| crystal | symmetry | case | theory | DOS within ~0.4 eV of E_F [states/eV per atom] |
|---|---|---|---|---|
| InBP₂ | R3m, rhombohedral | - | r2SCAN+D3(BJ) | 0.065 |
| Ca3La3Cd2 | R-3m | - | DFT-PBE | 1.327 |
| HfTi₄VN₆ | P3m1, trigonal | - | DFT-PBEsol | 0.476 |
| HfZr2Ti2N5 | Cm | B substituting for N (next to 1 Hf, 1 Ti and 4 Zr), 1 in 15 | DFT-PBEsol | 0.361 |